1. LaMo2Si2C [P4/mmm]: DFT-LDA (remark: doubtful: it includes the strain energy of another functional's geometry) formation enthalpy -0.53 eV per atom
2. Na$_3$AuC$_4$N$_4$ [R3c]: PET-OMat-S (machine-learned potential) formation enthalpy -0.13 eV per atom
3. WCoCu [Imm2]: RPA@r²SCAN formation enthalpy 0.24 eV per atom
4. ZnSiF$_6$ [Fm$\bar{3}$m]: SevenNet-0 (machine-learned potential) formation enthalpy -2.79 eV per atom
5. Cd$_5$STe$_4$ [I$\bar{4}$m2]: r²SCAN formation enthalpy -0.59 eV per atom
6. Sn3Ge3Si2 [R3m]: DFT-LDA (remark: doubtful: it includes the strain energy of another functional's geometry) formation enthalpy 0.14 eV per atom
7. V5Pt [Cmmm]: r²SCAN+SOC formation enthalpy -0.33 eV per atom
8. B$_7$NP$_6$ [R3]: GGA-PBEsol formation enthalpy -0.42 eV per atom